Relaxed structures from a DFT study of these cases:
- a 2-atom Mo cluster on bare IrO2(110)
- a single Mo adatom on bare IrO2(110)
- a 3-atom Mo cluster on bare IrO2(110)
- a 4-atom Mo cluster on bare IrO2(110)
- a 5-atom Mo cluster on bare IrO2(110)
- a 6-atom Mo cluster on bare IrO2(110)

They can include metastable forms and reference structures, such as a clean host or a free molecule. Learned potentials proposed many of the starting structures, and made any amorphous part.

A slab (Ir36Mo6O72, net moment 3.3 μB), relaxed in r2SCAN+rVV10 with the first 36 atoms held:
114
Lattice="11.395 0 0 -4.3741 10.5221 0 0 0 27.2" pbc="T T F"
O 0 0 2
O 8.767 1.754 2
O 6.139 3.507 2
O 3.51 5.261 2
O 0.882 7.015 2
O -1.746 8.768 2
O 2.398 0.748 3.21
Ir 4.383 0.877 3.21
Ir 10.081 0.877 3.21
O 6.369 1.006 3.21
O -0.23 2.501 3.21
Ir 1.755 2.63 3.21
Ir 7.453 2.63 3.21
O 3.741 2.76 3.21
O 8.536 4.255 3.21
Ir -0.873 4.384 3.21
Ir 4.824 4.384 3.21
O 1.112 4.514 3.21
O 5.908 6.008 3.21
Ir 2.196 6.138 3.21
Ir 7.894 6.138 3.21
O -1.516 6.267 3.21
O 3.28 7.762 3.21
Ir -0.432 7.892 3.21
Ir 5.266 7.892 3.21
O 7.251 8.021 3.21
O 0.652 9.516 3.21
Ir -3.06 9.645 3.21
Ir 2.638 9.645 3.21
O 4.623 9.775 3.21
O 0 0 4.419
O 8.767 1.754 4.419
O 6.139 3.507 4.419
O 3.51 5.261 4.419
O 0.882 7.015 4.419
O -1.746 8.768 4.419
O 4.266 0.712 5.133
O 1.682 2.467 5.128
O -0.945 4.212 5.113
O 7.81 6.012 5.111
O 5.14 7.759 5.114
O 2.521 9.53 5.126
O 6.743 1.567 6.309
O 4.122 3.316 6.305
Ir 0.42 3.452 6.332
O 1.496 5.076 6.287
Ir 9.197 5.204 6.3
O -1.137 6.834 6.28
Ir 6.53 6.967 6.305
O 7.608 8.591 6.3
Ir 3.898 8.719 6.33
O 4.988 10.338 6.312
Ir 3.036 1.695 6.362
Ir 8.73 1.699 6.376
O -0.676 1.835 6.435
Ir 6.106 3.446 6.362
O 8.098 3.585 6.408
Ir 3.478 5.2 6.367
O 5.463 5.332 6.408
Ir 0.845 6.962 6.359
O 2.827 7.089 6.413
Ir -1.796 8.719 6.366
O 0.191 8.847 6.435
Ir 1.273 10.471 6.357
Ir 6.972 10.474 6.381
O 1.94 0.078 6.451
O -0.81 4.42 7.521
O 7.918 6.157 7.471
O 5.208 7.867 7.524
O 4.406 0.911 7.604
O 1.792 2.683 7.583
O 2.655 9.692 7.573
O 5.986 3.269 8.348
O 3.39 5.098 8.346
O 0.808 6.907 8.314
O -1.824 8.682 8.339
O 8.675 1.61 8.376
O 6.918 10.419 8.375
O 8.459 4.121 9.278
O 5.816 5.846 9.414
Ir 7.852 6.018 9.428
Ir 4.263 0.741 9.534
Ir 1.639 2.48 9.508
Ir 5.111 7.762 9.532
O 7.139 7.891 9.493
Ir 2.518 9.522 9.498
Ir 9.982 0.743 9.638
O -0.302 2.337 9.633
Ir 7.299 2.435 9.574
Ir -0.928 4.237 9.574
Ir 4.654 4.178 9.564
Ir 2.051 6.01 9.583
O -1.564 6.144 9.595
O 3.143 7.64 9.62
Ir -0.477 7.776 9.556
O 0.557 9.4 9.594
Ir -3.121 9.553 9.57
O 2.309 0.631 9.701
O 3.586 2.591 9.741
O 1.002 4.37 9.737
O 4.475 9.659 9.691
O 6.244 0.848 9.759
O 0.781 6.908 10.772
O 3.448 5.235 10.875
O -1.895 8.472 10.867
O 8.681 1.704 11.004
O 5.908 3.22 10.961
O 6.942 10.39 11.007
Mo 8.83 3.634 11.182
Mo 6.415 5.082 11.242
Mo 6.646 8.486 11.377
Mo 4.474 6.689 11.805
Mo -2.746 6.884 11.751
Mo 6.539 6.78 13.138

A slab (Ir36Mo6O72, net moment 2.4 μB), relaxed in r2SCAN+rVV10 with the first 36 atoms held:
114
Lattice="11.395 0 0 -4.3741 10.5221 0 0 0 27.2" pbc="T T F"
O 0 0 2
O 8.767 1.754 2
O 6.139 3.507 2
O 3.51 5.261 2
O 0.882 7.015 2
O -1.746 8.768 2
O 2.398 0.748 3.21
Ir 4.383 0.877 3.21
Ir 10.081 0.877 3.21
O 6.369 1.006 3.21
O -0.23 2.501 3.21
Ir 1.755 2.63 3.21
Ir 7.453 2.63 3.21
O 3.741 2.76 3.21
O 8.536 4.255 3.21
Ir -0.873 4.384 3.21
Ir 4.824 4.384 3.21
O 1.112 4.514 3.21
O 5.908 6.008 3.21
Ir 2.196 6.138 3.21
Ir 7.894 6.138 3.21
O -1.516 6.267 3.21
O 3.28 7.762 3.21
Ir -0.432 7.892 3.21
Ir 5.266 7.892 3.21
O 7.251 8.021 3.21
O 0.652 9.516 3.21
Ir -3.06 9.645 3.21
Ir 2.638 9.645 3.21
O 4.623 9.775 3.21
O 0 0 4.419
O 8.767 1.754 4.419
O 6.139 3.507 4.419
O 3.51 5.261 4.419
O 0.882 7.015 4.419
O -1.746 8.768 4.419
O 4.261 0.715 5.135
O 1.682 2.475 5.134
O -0.933 4.219 5.118
O 7.82 6.012 5.11
O 5.146 7.764 5.106
O 2.515 9.536 5.12
O 6.746 1.572 6.321
O 4.125 3.318 6.314
Ir 0.419 3.455 6.347
O 1.501 5.074 6.301
Ir 9.2 5.203 6.305
O -1.131 6.83 6.281
Ir 6.535 6.965 6.293
O 7.617 8.589 6.291
Ir 3.899 8.727 6.31
O 4.991 10.344 6.3
O 1.944 0.077 6.45
Ir 3.037 1.697 6.368
Ir 8.735 1.701 6.38
O -0.674 1.834 6.435
Ir 6.11 3.452 6.368
O 8.101 3.587 6.415
Ir 3.484 5.202 6.372
O 5.465 5.335 6.37
Ir 0.851 6.958 6.359
O 2.834 7.091 6.409
Ir -1.789 8.716 6.363
O 0.198 8.845 6.429
Ir 1.274 10.476 6.355
Ir 6.977 10.472 6.377
O -0.826 4.421 7.542
O 7.93 6.162 7.469
O 5.232 7.924 7.488
O 4.404 0.906 7.606
O 1.784 2.667 7.597
O 2.672 9.705 7.558
O 0.802 6.876 8.31
O -1.809 8.669 8.325
O 8.697 1.61 8.379
O 6.006 3.282 8.366
O 3.389 5.086 8.355
O 6.929 10.411 8.364
O 5.786 5.86 9.027
O 8.421 4.116 9.397
Ir 7.748 6.007 9.429
O 7.117 7.889 9.43
Ir 4.269 0.73 9.534
Ir 1.654 2.468 9.521
O 3.139 7.596 9.538
Ir 5.116 7.711 9.476
Ir -0.487 7.752 9.546
Ir 2.519 9.482 9.473
Ir 9.976 0.689 9.634
O -0.297 2.3 9.632
Ir 7.304 2.403 9.589
Ir -0.947 4.215 9.607
Ir 4.705 4.219 9.586
Ir 2.038 5.984 9.581
O 0.555 9.375 9.551
Ir -3.118 9.525 9.551
O 2.314 0.612 9.71
O 6.25 0.809 9.729
O 0.988 4.347 9.742
O 4.474 9.608 9.698
O 3.614 2.595 9.775
O -1.629 6.129 9.752
O 0.774 6.899 10.763
O -1.889 8.454 10.844
O 5.914 3.181 10.934
O 3.348 5.127 10.92
O 8.652 1.574 10.996
O 6.887 10.223 10.968
Mo 8.909 3.486 11.238
Mo 6.6 4.953 11.437
Mo 6.738 8.287 11.395
Mo 4.683 6.396 11.633
Mo -2.658 6.779 11.714
Mo 6.649 6.685 13.232

A slab (Ir36Mo6O72, net moment 1.2 μB), relaxed in r2SCAN+rVV10 with the first 36 atoms held:
114
Lattice="11.395 0 0 -4.3741 10.5221 0 0 0 27.2" pbc="T T F"
O 0 0 2
O 8.767 1.754 2
O 6.139 3.507 2
O 3.51 5.261 2
O 0.882 7.015 2
O -1.746 8.768 2
O 2.398 0.748 3.21
Ir 4.383 0.877 3.21
Ir 10.081 0.877 3.21
O 6.369 1.006 3.21
O -0.23 2.501 3.21
Ir 1.755 2.63 3.21
Ir 7.453 2.63 3.21
O 3.741 2.76 3.21
O 8.536 4.255 3.21
Ir -0.873 4.384 3.21
Ir 4.824 4.384 3.21
O 1.112 4.514 3.21
O 5.908 6.008 3.21
Ir 2.196 6.138 3.21
Ir 7.894 6.138 3.21
O -1.516 6.267 3.21
O 3.28 7.762 3.21
Ir -0.432 7.892 3.21
Ir 5.266 7.892 3.21
O 7.251 8.021 3.21
O 0.652 9.516 3.21
Ir -3.06 9.645 3.21
Ir 2.638 9.645 3.21
O 4.623 9.775 3.21
O 0 0 4.419
O 8.767 1.754 4.419
O 6.139 3.507 4.419
O 3.51 5.261 4.419
O 0.882 7.015 4.419
O -1.746 8.768 4.419
O 4.484 1.009 5.132
O 1.879 2.75 5.128
O -0.782 4.479 5.118
O 7.96 6.261 5.11
O 5.33 8.053 5.112
O 2.706 9.797 5.126
O 2.023 0.186 6.3
O -0.598 1.932 6.301
Ir 0.499 3.537 6.332
O 8.164 3.693 6.303
Ir -2.148 5.318 6.297
O 5.53 5.443 6.286
Ir 6.588 7.073 6.302
O 2.906 7.191 6.29
Ir 3.975 8.822 6.33
O 0.275 8.951 6.296
Ir 0.037 0.054 6.372
Ir 5.729 0.054 6.354
O 6.818 1.677 6.443
Ir 3.109 1.803 6.361
Ir 8.806 1.804 6.367
O 4.193 3.423 6.439
Ir 6.175 3.562 6.378
O 1.57 5.171 6.413
Ir 3.556 5.305 6.378
O -1.065 6.939 6.378
Ir 0.927 7.062 6.353
O 7.687 8.692 6.394
Ir -1.714 8.828 6.354
O 5.066 10.441 6.422
O -0.87 4.376 7.496
O 7.88 6.158 7.482
O 5.205 7.855 7.513
O 4.379 0.859 7.601
O 1.763 2.584 7.583
O 2.602 9.598 7.577
O 8.838 1.827 8.331
O 1.067 7.216 8.312
O -1.604 9.042 8.316
O 0.101 0.165 8.351
O 6.206 3.62 8.363
O 3.636 5.361 8.378
O -1.412 6.456 9.181
O 7.334 8.193 9.308
O 1.191 4.649 9.414
Ir 4.492 1.035 9.539
O 8.61 4.432 9.508
Ir -0.794 4.584 9.46
Ir 7.995 6.329 9.456
Ir -0.315 8.058 9.504
Ir 2.708 9.797 9.506
Ir 10.146 0.97 9.585
Ir 7.551 2.733 9.557
Ir 4.964 4.539 9.639
O 6.001 6.168 9.562
Ir 2.321 6.315 9.565
Ir 5.303 8.028 9.577
Ir -2.919 9.842 9.566
O 4.654 9.912 9.622
O 6.467 1.137 9.675
Ir 1.867 2.746 9.693
O 3.898 2.891 9.733
O 0.748 9.679 9.691
O -0.168 2.638 9.792
O 3.361 7.927 9.812
O 2.537 0.908 9.897
O 0.839 7.023 10.809
O -1.691 8.707 10.808
O 8.966 2.035 10.86
O 0.081 0.086 10.988
O 6.531 3.901 10.956
O 3.58 5.432 10.984
Mo 6.901 8.669 11.228
Mo 1.855 4.524 11.317
Mo 8.274 4.756 11.466
Mo -0.981 3.327 11.661
Mo -2.663 7.31 11.837
Mo -0.22 5.638 11.864

A slab (Ir36Mo6O72, net moment 2.5 μB), relaxed in r2SCAN+rVV10 with the first 36 atoms held:
114
Lattice="11.395 0 0 -4.3741 10.5221 0 0 0 27.2" pbc="T T F"
O 0 0 2
O 8.767 1.754 2
O 6.139 3.507 2
O 3.51 5.261 2
O 0.882 7.015 2
O -1.746 8.768 2
O 2.398 0.748 3.21
Ir 4.383 0.877 3.21
Ir 10.081 0.877 3.21
O 6.369 1.006 3.21
O -0.23 2.501 3.21
Ir 1.755 2.63 3.21
Ir 7.453 2.63 3.21
O 3.741 2.76 3.21
O 8.536 4.255 3.21
Ir -0.873 4.384 3.21
Ir 4.824 4.384 3.21
O 1.112 4.514 3.21
O 5.908 6.008 3.21
Ir 2.196 6.138 3.21
Ir 7.894 6.138 3.21
O -1.516 6.267 3.21
O 3.28 7.762 3.21
Ir -0.432 7.892 3.21
Ir 5.266 7.892 3.21
O 7.251 8.021 3.21
O 0.652 9.516 3.21
Ir -3.06 9.645 3.21
Ir 2.638 9.645 3.21
O 4.623 9.775 3.21
O 0 0 4.419
O 8.767 1.754 4.419
O 6.139 3.507 4.419
O 3.51 5.261 4.419
O 0.882 7.015 4.419
O -1.746 8.768 4.419
O 4.244 0.691 5.132
O 1.673 2.469 5.133
O -0.946 4.202 5.118
O 7.818 6.01 5.11
O 5.122 7.731 5.108
O 2.517 9.527 5.123
O 6.744 1.571 6.305
O 4.119 3.318 6.302
Ir 0.415 3.453 6.348
O 1.493 5.074 6.29
Ir 9.2 5.199 6.306
O -1.135 6.828 6.279
Ir 6.53 6.967 6.294
O 7.613 8.588 6.286
Ir 3.902 8.724 6.318
O 4.991 10.342 6.298
O 1.942 0.077 6.448
Ir 3.034 1.697 6.363
Ir 8.734 1.7 6.38
O -0.674 1.833 6.438
Ir 6.106 3.447 6.364
O 8.098 3.586 6.415
Ir 3.475 5.203 6.366
O 5.462 5.334 6.391
Ir 0.846 6.959 6.36
O 2.827 7.095 6.409
Ir -1.791 8.716 6.364
O 0.197 8.845 6.434
Ir 1.273 10.474 6.351
Ir 6.974 10.472 6.377
O 7.917 6.159 7.457
O 5.235 7.909 7.505
O 4.409 0.917 7.598
O 1.795 2.689 7.595
O -0.83 4.403 7.553
O 2.691 9.741 7.556
O 5.988 3.259 8.342
O 3.374 5.113 8.336
O 0.787 6.871 8.309
O -1.809 8.683 8.324
O 8.706 1.637 8.378
O 6.917 10.402 8.357
O 5.784 5.855 9.241
O 8.441 4.127 9.411
Ir 7.793 6.029 9.397
Ir 4.247 0.747 9.53
Ir 1.632 2.478 9.521
Ir 4.661 4.205 9.545
O 3.124 7.635 9.504
Ir 5.092 7.73 9.515
Ir -0.479 7.775 9.541
O 7.112 7.896 9.499
Ir -3.128 9.526 9.544
Ir 2.504 9.511 9.468
Ir 9.971 0.687 9.63
Ir 7.303 2.425 9.579
Ir -0.945 4.226 9.639
Ir 2.066 6.023 9.579
O 0.548 9.402 9.557
O 2.291 0.618 9.682
O 6.238 0.836 9.731
O -0.307 2.303 9.669
O 3.58 2.604 9.743
O -1.594 6.142 9.676
O 4.459 9.626 9.678
O 1.008 4.367 9.773
O 0.796 6.93 10.761
O 5.89 3.206 10.889
O 3.555 5.367 10.861
O -1.869 8.513 10.854
O 6.811 10.096 10.924
O 8.687 1.649 10.975
Mo 8.832 3.571 11.309
Mo 6.536 5.011 11.305
Mo 6.691 8.171 11.503
Mo -2.642 6.766 11.654
Mo 4.823 6.638 11.954
Mo 7.209 6.029 13.296

A slab (Ir36Mo6O72, net moment 4 μB), relaxed in r2SCAN+rVV10 with the first 36 atoms held:
114
Lattice="11.395 0 0 -4.3741 10.5221 0 0 0 27.2" pbc="T T F"
O 0 0 2
O 8.767 1.754 2
O 6.139 3.507 2
O 3.51 5.261 2
O 0.882 7.015 2
O -1.746 8.768 2
O 2.398 0.748 3.21
Ir 4.383 0.877 3.21
Ir 10.081 0.877 3.21
O 6.369 1.006 3.21
O -0.23 2.501 3.21
Ir 1.755 2.63 3.21
Ir 7.453 2.63 3.21
O 3.741 2.76 3.21
O 8.536 4.255 3.21
Ir -0.873 4.384 3.21
Ir 4.824 4.384 3.21
O 1.112 4.514 3.21
O 5.908 6.008 3.21
Ir 2.196 6.138 3.21
Ir 7.894 6.138 3.21
O -1.516 6.267 3.21
O 3.28 7.762 3.21
Ir -0.432 7.892 3.21
Ir 5.266 7.892 3.21
O 7.251 8.021 3.21
O 0.652 9.516 3.21
Ir -3.06 9.645 3.21
Ir 2.638 9.645 3.21
O 4.623 9.775 3.21
O 0 0 4.419
O 8.767 1.754 4.419
O 6.139 3.507 4.419
O 3.51 5.261 4.419
O 0.882 7.015 4.419
O -1.746 8.768 4.419
O 4.249 0.69 5.133
O 1.666 2.446 5.129
O -0.96 4.188 5.113
O 7.796 5.99 5.11
O 5.118 7.723 5.113
O 2.508 9.511 5.125
O 6.74 1.561 6.301
O 4.117 3.31 6.297
Ir 0.415 3.447 6.334
O 1.491 5.069 6.28
Ir 9.194 5.198 6.299
O -1.142 6.827 6.271
Ir 6.526 6.961 6.302
O 7.604 8.584 6.291
Ir 3.893 8.713 6.326
O 4.985 10.331 6.303
Ir 3.032 1.689 6.362
Ir 8.727 1.694 6.375
O -0.679 1.83 6.44
Ir 6.102 3.44 6.361
O 8.095 3.58 6.411
Ir 3.474 5.194 6.366
O 5.459 5.326 6.411
Ir 0.84 6.955 6.359
O 2.821 7.084 6.418
Ir -1.8 8.713 6.364
O 0.188 8.841 6.438
Ir 1.269 10.466 6.355
Ir 6.969 10.468 6.379
O 1.936 0.073 6.454
O -0.812 4.423 7.525
O 7.924 6.162 7.468
O 5.207 7.868 7.521
O 4.411 0.916 7.601
O 1.795 2.686 7.584
O 2.669 9.713 7.568
O 5.982 3.259 8.347
O 3.378 5.084 8.344
O 0.796 6.891 8.311
O -1.831 8.671 8.336
O 8.671 1.601 8.374
O 6.91 10.405 8.371
O 8.45 4.11 9.284
O 5.803 5.834 9.399
Ir 7.838 6.007 9.419
Ir 4.254 0.728 9.53
Ir 1.631 2.466 9.508
Ir 5.101 7.75 9.525
O 7.128 7.879 9.479
Ir 2.508 9.51 9.489
Ir 9.972 0.727 9.634
O -0.31 2.321 9.628
Ir 7.292 2.42 9.571
Ir -0.936 4.222 9.581
Ir 4.646 4.166 9.561
Ir 2.043 5.998 9.58
O -1.581 6.135 9.646
O 3.134 7.627 9.591
Ir -0.484 7.766 9.553
O 0.551 9.388 9.576
Ir -3.13 9.538 9.566
O 2.3 0.616 9.7
O 3.578 2.577 9.741
O 0.994 4.356 9.746
O 4.464 9.646 9.687
O 6.235 0.834 9.757
O 0.783 6.908 10.768
O 3.443 5.229 10.872
O -1.899 8.463 10.867
O 8.667 1.677 11.002
O 5.907 3.215 10.957
O 6.924 10.36 11.005
Mo 8.833 3.604 11.181
Mo 6.413 5.077 11.232
Mo 6.64 8.456 11.369
Mo -2.737 6.855 11.73
Mo 4.473 6.675 11.807
Mo 6.544 6.75 13.145

A slab (Ir36Mo6O72, net moment 1 μB), relaxed in r2SCAN+rVV10 with the first 36 atoms held:
114
Lattice="11.395 0 0 -4.3741 10.5221 0 0 0 27.2" pbc="T T F"
O 0 0 2
O 8.767 1.754 2
O 6.139 3.507 2
O 3.51 5.261 2
O 0.882 7.015 2
O -1.746 8.768 2
O 2.398 0.748 3.21
Ir 4.383 0.877 3.21
Ir 10.081 0.877 3.21
O 6.369 1.006 3.21
O -0.23 2.501 3.21
Ir 1.755 2.63 3.21
Ir 7.453 2.63 3.21
O 3.741 2.76 3.21
O 8.536 4.255 3.21
Ir -0.873 4.384 3.21
Ir 4.824 4.384 3.21
O 1.112 4.514 3.21
O 5.908 6.008 3.21
Ir 2.196 6.138 3.21
Ir 7.894 6.138 3.21
O -1.516 6.267 3.21
O 3.28 7.762 3.21
Ir -0.432 7.892 3.21
Ir 5.266 7.892 3.21
O 7.251 8.021 3.21
O 0.652 9.516 3.21
Ir -3.06 9.645 3.21
Ir 2.638 9.645 3.21
O 4.623 9.775 3.21
O 0 0 4.419
O 8.767 1.754 4.419
O 6.139 3.507 4.419
O 3.51 5.261 4.419
O 0.882 7.015 4.419
O -1.746 8.768 4.419
O 4.339 0.744 5.116
O 1.673 2.51 5.117
O -0.97 4.273 5.122
O 7.796 6.024 5.128
O 5.165 7.75 5.129
O 2.606 9.544 5.126
O 6.788 1.545 6.303
Ir 3.059 1.695 6.306
O 4.128 3.323 6.315
Ir 0.394 3.48 6.319
O 1.451 5.113 6.305
Ir 9.168 5.228 6.34
Ir 3.435 5.253 6.343
O -1.16 6.847 6.299
O 7.627 8.583 6.283
O 5.007 10.333 6.307
Ir 1.318 10.46 6.331
Ir 6.987 10.463 6.327
O 1.957 0.08 6.383
Ir 8.757 1.697 6.401
O -0.661 1.835 6.406
Ir 6.159 3.421 6.371
O 8.125 3.583 6.408
O 5.465 5.345 6.439
Ir 0.812 6.995 6.38
Ir 6.544 6.972 6.354
O 2.802 7.129 6.394
Ir -1.785 8.725 6.375
Ir 3.933 8.716 6.357
O 0.2 8.867 6.388
O 4.422 0.813 7.523
O 1.764 2.638 7.479
O -0.916 4.394 7.562
O 7.928 6.178 7.569
O 5.244 7.879 7.582
O 2.653 9.635 7.604
O 6.805 10.18 8.235
O 3.34 5.448 8.338
O -1.843 8.621 8.349
O 8.721 1.593 8.413
O 6.309 3.149 8.438
O 0.713 7.052 8.365
Ir 4.814 4.312 8.859
O 3.735 2.654 9.171
O 5.897 5.95 9.224
O 2.358 0.659 9.289
O -0.229 2.418 9.382
Ir 1.756 2.568 9.442
O 1.127 4.467 9.462
Ir -3.275 9.575 9.529
Ir 10.174 0.624 9.585
Ir 4.418 0.789 9.562
Ir -0.885 4.349 9.632
Ir 7.859 6.038 9.649
Ir 2.107 6.208 9.641
Ir 2.639 9.591 9.571
O 8.567 4.185 9.737
Ir 5.191 7.788 9.685
Ir -0.537 7.923 9.669
Ir 7.596 2.514 9.766
O 3.206 7.748 9.752
O 7.154 7.924 9.801
O 0.652 9.472 9.761
O 6.429 0.908 9.85
O -1.605 6.236 9.944
O 4.623 9.638 9.98
O -1.812 9.145 10.945
O 9.283 1.862 11.035
Mo 4.417 2.994 10.972
Mo 5.594 5.256 11.003
O 0.701 6.928 10.988
O 6.352 3.334 11.239
Mo 2.132 0.534 11.258
Mo 2.101 4.378 11.349
Mo -0.26 2.307 11.36
Mo 0.083 5.275 11.895
O 3.97 4.682 12.142
O 0.986 1.375 12.515

A slab (Ir36Mo6O72), relaxed in RPBE with the first 36 atoms held:
114
Lattice="11.395 0 0 -4.3741 10.5221 0 0 0 27.2" pbc="T T F"
O 0 0 2
O 8.767 1.754 2
O 6.139 3.507 2
O 3.51 5.261 2
O 0.882 7.015 2
O -1.746 8.768 2
O 2.398 0.748 3.21
Ir 4.383 0.877 3.21
Ir 10.081 0.877 3.21
O 6.369 1.006 3.21
O -0.23 2.501 3.21
Ir 1.755 2.63 3.21
Ir 7.453 2.63 3.21
O 3.741 2.76 3.21
O 8.536 4.255 3.21
Ir -0.873 4.384 3.21
Ir 4.824 4.384 3.21
O 1.112 4.514 3.21
O 5.908 6.008 3.21
Ir 2.196 6.138 3.21
Ir 7.894 6.138 3.21
O -1.516 6.267 3.21
O 3.28 7.762 3.21
Ir -0.432 7.892 3.21
Ir 5.266 7.892 3.21
O 7.251 8.021 3.21
O 0.652 9.516 3.21
Ir -3.06 9.645 3.21
Ir 2.638 9.645 3.21
O 4.623 9.775 3.21
O 0 0 4.419
O 8.767 1.754 4.419
O 6.139 3.507 4.419
O 3.51 5.261 4.419
O 0.882 7.015 4.419
O -1.746 8.768 4.419
O 4.509 1.053 5.189
O 1.918 2.818 5.186
O -0.74 4.55 5.177
O 8.01 6.323 5.165
O 5.37 8.101 5.163
O 2.732 9.834 5.177
O 5.534 5.449 6.344
O 2.911 7.196 6.347
Ir 0.037 0.056 6.438
Ir 5.73 0.057 6.439
O 2.025 0.193 6.357
Ir 8.807 1.806 6.432
O -0.594 1.937 6.354
Ir 0.499 3.537 6.422
Ir 6.175 3.563 6.444
O 8.166 3.697 6.359
Ir -2.148 5.316 6.393
Ir 3.556 5.307 6.444
Ir 0.928 7.063 6.421
Ir 6.592 7.074 6.39
Ir -1.714 8.829 6.421
Ir 3.978 8.822 6.414
O 0.279 8.956 6.359
O 6.819 1.678 6.528
Ir 3.106 1.806 6.45
O 4.193 3.426 6.525
O 1.57 5.172 6.504
O -1.064 6.94 6.476
O 7.689 8.693 6.483
O 5.067 10.443 6.504
O -0.882 4.349 7.636
O 7.862 6.137 7.62
O 5.213 7.867 7.635
O 4.377 0.855 7.727
O 1.766 2.591 7.705
O 2.599 9.595 7.696
O 1.07 7.205 8.441
O -1.614 9.037 8.444
O 0.101 0.172 8.482
O 8.84 1.829 8.457
O 6.197 3.603 8.493
O 3.627 5.354 8.512
O -1.429 6.423 9.332
O 7.312 8.177 9.518
Ir -0.81 4.542 9.649
O 1.177 4.617 9.636
Ir 7.979 6.307 9.639
Ir 4.48 1.007 9.726
Ir 7.534 2.706 9.733
O 8.591 4.406 9.739
Ir -0.334 8.027 9.675
Ir -2.935 9.821 9.749
Ir 2.689 9.77 9.684
Ir 10.135 0.953 9.759
Ir 4.944 4.51 9.812
O 5.979 6.143 9.781
Ir 2.302 6.287 9.752
Ir 5.277 8.007 9.778
O 4.637 9.896 9.803
O 6.455 1.111 9.855
Ir 1.865 2.716 9.926
O 3.892 2.868 9.932
O 0.73 9.648 9.903
O -0.173 2.602 10.031
O 3.334 7.907 10.043
O 2.536 0.876 10.136
O 0.823 7.009 11.018
O -1.714 8.664 11.008
O 8.951 2.011 11.064
O 0.063 0.064 11.223
O 6.48 3.826 11.184
O 3.555 5.391 11.225
Mo 6.877 8.637 11.463
Mo 1.813 4.495 11.566
Mo 8.225 4.717 11.721
Mo -1.035 3.361 11.941
Mo -0.304 5.638 12.086
Mo -2.689 7.272 12.08

A slab (Ir36Mo6O72), relaxed in PBEsol with the first 36 atoms held:
114
Lattice="11.395 0 0 -4.3741 10.5221 0 0 0 27.2" pbc="T T F"
O 0 0 2
O 8.767 1.754 2
O 6.139 3.507 2
O 3.51 5.261 2
O 0.882 7.015 2
O -1.746 8.768 2
O 2.398 0.748 3.21
Ir 4.383 0.877 3.21
Ir 10.081 0.877 3.21
O 6.369 1.006 3.21
O -0.23 2.501 3.21
Ir 1.755 2.63 3.21
Ir 7.453 2.63 3.21
O 3.741 2.76 3.21
O 8.536 4.255 3.21
Ir -0.873 4.384 3.21
Ir 4.824 4.384 3.21
O 1.112 4.514 3.21
O 5.908 6.008 3.21
Ir 2.196 6.138 3.21
Ir 7.894 6.138 3.21
O -1.516 6.267 3.21
O 3.28 7.762 3.21
Ir -0.432 7.892 3.21
Ir 5.266 7.892 3.21
O 7.251 8.021 3.21
O 0.652 9.516 3.21
Ir -3.06 9.645 3.21
Ir 2.638 9.645 3.21
O 4.623 9.775 3.21
O 0 0 4.419
O 8.767 1.754 4.419
O 6.139 3.507 4.419
O 3.51 5.261 4.419
O 0.882 7.015 4.419
O -1.746 8.768 4.419
O 4.517 1.06 5.145
O 1.922 2.814 5.142
O -0.74 4.542 5.127
O 8.003 6.328 5.119
O 5.366 8.105 5.123
O 2.739 9.844 5.136
O 2.029 0.198 6.29
O -0.59 1.942 6.29
Ir 0.507 3.547 6.331
O 8.17 3.703 6.29
Ir -2.142 5.33 6.298
O 5.537 5.454 6.279
Ir 6.596 7.085 6.304
O 2.914 7.201 6.28
Ir 3.98 8.835 6.334
O 0.284 8.963 6.285
Ir 0.043 0.065 6.373
Ir 5.738 0.067 6.358
Ir 3.118 1.813 6.365
Ir 8.814 1.815 6.37
Ir 6.183 3.572 6.381
O 1.578 5.185 6.429
Ir 3.564 5.315 6.381
O -1.055 6.954 6.388
Ir 0.936 7.074 6.353
O 7.697 8.706 6.411
Ir -1.706 8.84 6.353
O 5.074 10.455 6.436
O 6.828 1.69 6.462
O 4.204 3.436 6.454
O -0.877 4.365 7.487
O 7.874 6.152 7.482
O 5.21 7.863 7.516
O 4.379 0.856 7.598
O 1.767 2.591 7.583
O 2.603 9.602 7.574
O 8.849 1.839 8.34
O 1.082 7.233 8.313
O -1.593 9.056 8.314
O 0.101 0.171 8.355
O 6.211 3.62 8.372
O 3.637 5.362 8.382
O -1.41 6.462 9.16
O 7.338 8.201 9.327
Ir -0.795 4.581 9.442
O 1.184 4.654 9.436
Ir 7.996 6.338 9.449
O 8.614 4.443 9.518
Ir -0.308 8.066 9.501
Ir 2.712 9.807 9.52
Ir 4.504 1.043 9.552
Ir 10.155 0.979 9.595
Ir 7.559 2.742 9.567
Ir 4.964 4.539 9.646
O 6 6.174 9.573
Ir 2.321 6.316 9.567
Ir 5.303 8.038 9.579
Ir -2.913 9.848 9.565
O 6.476 1.144 9.715
Ir 1.878 2.755 9.701
O 0.755 9.689 9.71
O 4.654 9.923 9.654
O -0.155 2.64 9.803
O 3.907 2.894 9.752
O 3.365 7.931 9.82
O 2.545 0.918 9.896
O 9.005 2.084 10.841
O 0.839 7.021 10.786
O -1.699 8.695 10.779
O 6.519 3.891 10.935
O 0.084 0.076 10.97
O 3.564 5.402 10.973
Mo 6.919 8.656 11.235
Mo 1.813 4.527 11.33
Mo 8.276 4.751 11.477
Mo -0.991 3.404 11.683
Mo -0.311 5.691 11.812
Mo -2.636 7.284 11.818
